First-principles data

[HSE06+SOC] CsGaHP3O10 (space group C2), p-type transport (remark: The holes are so heavy that they may hop rather than move in bands, which the calculation assumes): Seebeck coefficient at 300 K and a carrier concentration of 1e+18 cm⁻³ = 770 μV/K, Seebeck coefficient at 300 K and a carrier concentration of 1e+19 cm⁻³ = 571 μV/K, Seebeck coefficient at 300 K and a carrier concentration of 1e+20 cm⁻³ = 373 μV/K, Seebeck coefficient at 300 K and a carrier concentration of 1e+21 cm⁻³ = 175 μV/K
[r2SCAN] Ag2InBSe4 (space group I-4): Δa/a (%) per 1% ΔV/V = 0.30, percent change in lattice parameter c per 1% change in volume = 0.40
[r2SCAN+SOC] La2Zn6Ge3 (space group P-62m) (remark: The undoped crystal's own electrons and holes change the coefficient by 10 μV/K or more up to 10²⁰ per cm³ at 300 K, up to 10²⁰ at 600 K and up to 10²¹ at 900 K, and the second set's often at heavier doping and lower temperature too. Those values, of which some even have their sign reversed, hang on the overlap, and on giving electrons and holes the same relaxation time. r2SCAN can close a real gap. HSE06 gives these bands no gap): σ/τ (undoped, 300 K) = 39 ×10¹⁸ per Ω m s, σ/τ (undoped, 600 K) = 43 ×10¹⁸ per Ω m s, σ/τ (undoped, 900 K) = 49 ×10¹⁸ per Ω m s
[r2SCAN+SOC] As2Se3 (space group P-1), n-type carriers: (S²σ/τ)_max at T = 300 K = 8.2 ×10¹⁰ W/(m K² s), (S²σ/τ)_max at T = 600 K = 17 ×10¹⁰ W/(m K² s), (S²σ/τ)_max at T = 900 K = 21 ×10¹⁰ W/(m K² s)
[r2SCAN] Pb3Cd3(BO3)4 (space group P63/m): ε(0) = 31
[r2SCAN] In2AlP3 (space group I-4m2), temperature: 600 K: median mean free path Λ of thermal energy carriers = 220 nm, median group velocity of heat-carrying phonons = 2.8 km s⁻¹, median phonon lifetime (heat-carrying modes) = 75 ps
[HSE06+SOC] Ag5(AsO4)F2 (space group Amm2), n-type carriers: Seebeck coefficient at 300 K and a carrier concentration of 1e+18 cm⁻³ = -363 μV/K, Seebeck coefficient at 300 K and a carrier concentration of 1e+19 cm⁻³ = -177 μV/K, Seebeck coefficient at 300 K and a carrier concentration of 1e+20 cm⁻³ = -52 μV/K
[r2SCAN] SrZn2Ti2O7 (space group Imm2): phonon frequency ω of the mode with the highest Raman intensity = 712 cm-1, percentage of the total Raman spectral area in the strongest line = 10, Raman efficiency of the strongest peak = 95 ×10⁻⁹ per cm per sr, Raman efficiency summed over all modes = 950 ×10⁻⁹ per cm per sr, orientationally averaged clamped-ion permittivity = 4.49